Calculated properties

| compound | space group | system | theory | remark | result |
|---|---|---|---|---|---|
| amorphous indium gallium zinc oxide with an atomic ratio of In:Ga:Zn = 4:1:1 | - | O atom (bonded to 2 In, 1 Ga and 1 Zn; 3.64 Å from the defect) at an O vacancy holding one H (charge +1; as H on metal; the missing O was bonded to 2 In and 1 Ga; nearest metals Ga at 1.7 Å, In at 2.4 Å, In at 2.6 Å, In at 3.3 Å and In at 3.6 Å) | DFT (r2SCAN) | such values missed their lab check; a learned potential made the glass | quadrupole coupling C_Q of ¹⁷O -1.89 MHz; field-gradient asymmetry η 0.60 |
| the aqueous cleavage of the Si-O bond of Si(OH)2F-OSiH3 (a cluster model of SiO2) by HF | - | 6 further explicit waters, etchant at 1 mol/L, an alternative to the lowest path found, associative path | r2SCAN-D4/SMD//B3LYP-D4 | this method missed its lab check | Gibbs energy barrier at 25 °C (largest rise from the reactants or any minimum reached first) 35.6 kJ/mol |
| ordered inverse spinel SnZn2O4 | P4122 | arsenic at the oxygen position (As_O), Wyckoff site 8d, coordinated by 3 Zn and 1 Sn at an average distance of 2.04 Å, chemical potentials fixed at their pure-element values | hybrid DFT (HSE06) | not checked against measurements | formation energy with Fermi level at valence band top (charge +3) -0.27 eV; formation energy with Fermi level at valence band top (charge +2) 1.73 eV |
| WBr5 + H2O2 → W(OOH)Br4 + HBr (gas-phase protonolysis) | - | - | transition-state theory with Eckart tunneling on ωB97M-V//ωB97X-D3(BJ) | this method missed its lab check on rates; strong spin-orbit coupling is left out | log10 of the reaction probability per collision (100 °C, high-pressure limit) -8.0; log10 of the reaction probability per collision (200 °C, high-pressure limit) -7.5; log10 of the reaction probability per collision (300 °C, high-pressure limit) -7.1; log10 of the reaction probability per collision (400 °C, high-pressure limit) -6.8 |
| amorphous indium gallium zinc oxide with an atomic ratio of In:Ga:Zn = 1:4:1 | - | Zn atom (bonded to 4 O; 2.85 Å from the defect) at interstitial H (charge -1; as a hydroxyl; nearest metals Ga at 2.5 Å, Ga at 2.7 Å, In at 2.7 Å, In at 2.7 Å and Zn at 2.8 Å) | DFT (r2SCAN) | such values missed their lab check; a learned potential made the glass; metals trap two of the electrons, and in HSE06 such forms are almost never as stable as charge +1; includes a lasting rearrangement of the glass | quadrupole coupling C_Q of ⁶⁷Zn 27.1 MHz; field-gradient asymmetry η 0.82 |
| diffusion of the pair of substitutional P and a vacancy on Si sites along the (011) twin boundary in MnP-type NiSi | - | - | DFT (r2SCAN) | not checked against measurements | migration barrier (along [100]) 1.56 eV; migration barrier (along [01-1]) 1.56 eV; migration barrier in the easiest direction minus the bulk's 0.08 eV; migration barrier in the easiest direction minus the bulk's, plus the segregation energy -0.20 eV |
| amorphous indium gallium zinc oxide with an atomic ratio of In:Ga:Zn = 10:1:1 | - | O atom (bonded to 2 In, 1 Ga and 1 Zn; to 3 In and 1 Ga without the defect; 2.40 Å from the defect) at an O vacancy holding two H (charge +2; as one H on metal and a hydroxyl; the missing O was bonded to 2 Ga and 1 Zn; nearest metals Ga at 1.8 Å, Zn at 1.9 Å, Ga at 2.8 Å, Ga at 3.2 Å and In at 3.5 Å) | LAK on r2SCAN geometries | such values missed their lab check; a learned potential made the glass; the sign means little, as η is near 1 | quadrupole coupling C_Q of ¹⁷O -1.78 MHz |
| Sn-doped Σ5 (001) twist grain boundary of bcc Mo | - | substitutional at Mo site, 1.01 solute atoms/nm² | LAK + Landauer transport | the same calculation in r2SCAN missed its lab check on pure metals' clean boundaries; may not be converged | specific resistance added to the clean boundary's 0 fΩ m²; specific resistance 1.19 fΩ m²; mean electron reflection probability 58.7 %; Landauer conductance per area 0.4938 ×10¹⁵ S/m² |
| amorphous In-Ga-Zn oxide (In:Ga:Zn = 3:1:1) | - | O atom (bonded to 1 In and 2 Ga at 1.96 to 2.11 Å), defect-free, quenched sample 8 | DFT (r2SCAN) | such values missed their lab check; a learned potential made the glass | quadrupole coupling C_Q of ¹⁷O 4.48 MHz; field-gradient asymmetry η 0.74 |
| CoSi | P213 | freestanding (100) thin film (t = 1.75 nm), 32 atomic planes, top and bottom Co/Si-terminated and truncated 0.87 Å above the next Co/Si plane, ordered O adatoms on the top face at a coverage of 5.2 nm⁻², 300 K, in-plane transport along the better-conducting <100> axis | DFT (r2SCAN) | not checked against measurements; magnetic here, unlike the bulk, perhaps spuriously | ballistic conductance per width 3.34 G₀/nm; ballistic conductance per cross-sectional area 0.148 ×10¹⁵ S/m²; ratio to the bulk's ballistic conductance per area 2.25; ratio to the bulk's conductivity (at the same constant relaxation time) 2.40; share of the ballistic conductance in the majority spin channel 57 % |
| 2H-WSe2 | - | phosphorus at the selenium position (P_Se), net spin moment: 1 μB for charge 0, 0 μB for charge -1 | hybrid DFT (HSE06) | - | transition level above valence band (0/-1) 0.13 eV; transition level below conduction band (0/-1) 1.31 eV |
| alpha-quartz SiO2 | P3221 | interstitial lithium neighboring carbon at the oxygen position (Li_i–C_O), energetically preferred configuration in each charge state | DFT (r2SCAN) | not checked against measurements | lowest principal value of the elastic dipole (positive if it expands the crystal) (charge -1, Fermi level at the valence band top) -0.9 eV; middle principal value of the elastic dipole (positive if it expands the crystal) (charge -1, Fermi level at the valence band top) 4.7 eV; highest principal value of the elastic dipole (positive if it expands the crystal) (charge -1, Fermi level at the valence band top) 6.4 eV |